DFT results

LAK run on Co₂NiPt (Pmmm) finished: density of states within about 0.2 eV of the Fermi level = 0.664 states/eV per atom, mean Fermi velocity = 3.842 10⁵ m/s, spin polarisation near the Fermi level = -63.26 %, largest spin moment on one atom = 2.080 μB